First-principles data

Q: What does DFT-r2SCAN give for an Ir<sub>V</sub> center in Mg1 O3 V1 (Cmcm, #63) (1 in 6)?
A: The lattice constant a is 5.286 Å, the lattice constant b is 9.928 Å, the lattice constant c is 5.172 Å, the mean distance from the doped site to its nearest neighbour is 1.943 Å and the change in volume per atom is -3.049 %.

Q: What does WC give for a Ca2 Cu3 Zn1(10-10) slab (P6<sub>3</sub>/mmc, #194) (9.2 Å film) (remark: doubtful)?
A: The density of states within about 0.2 eV of the Fermi level is 0.520 states/eV per atom.

Q: What does SOGGA give for As1 Pd1 Y1 (P4/nmm, #129)?
A: The density of states within about 0.4 eV of the Fermi level is 0.183 states/eV per atom.

Q: What does DFT-r2SCAN give for a Zr<sub>Lu</sub> center in Cu1 In1 Lu1 (P31m, #157) (1 in 9)?
A: The density of states within about 0.4 eV of the Fermi level is 0.361 states/eV per atom.